Sn₂Pb₅S₇ (C2/m, no. 12), pressurized to 2 GPa by mTASK → median ħω of optical transitions 3.872 eV
Mn2Fe3AlS8 (R-3m) by DFT (r2SCAN) → V/N 18 A^3/atom
MoSrPO₂ (P4/mmm, no. 123) by PET-OMAD-S (machine-learned potential) → elastic stiffness coefficient c44 44.51 GPa, ν_VRH 0.284, isotropic aggregate V_P 6.816 km s⁻¹, S-wave velocity of the polycrystalline material 3.744 km s⁻¹, θ_D from elastic constants 500.0 K
LaCN₂Cl (P2₁/m, no. 11), -3.6% biaxial (001) strain at constant perpendicular cell length by vdW-DF → theoretical direct gap E_g,dir 3.757 eV
Al₄B₃P₃As₄ (R3m, no. 160) by EV93 → theoretical VBM–CBM gap 0.6 eV
SnNiAu₂ (P4/mmm, no. 123) by DFT (PBEsol) → elastic stiffness coefficient c13 131.2 GPa, elastic stiffness coefficient c33 176.4 GPa, elastic stiffness coefficient c44 22.26 GPa, ν_VRH 0.423, isotropic aggregate V_P 3.541 km s⁻¹, S-wave velocity of the polycrystalline material 1.294 km s⁻¹
SnIr₂U₂ (P4/mbm, no. 127) by DFT (PBEsol) → E_f -0.4 eV/atom
LaNiO3 (Imma), -1.5% biaxial strain in the (001) plane by SOGGA → electronic DOS in a window of about ±0.2 eV centered on the Fermi energy 0.336 states/eV per atom, strain energy 4.573 meV/atom, avg. in-plane stress (+ = tension) -4.519 GPa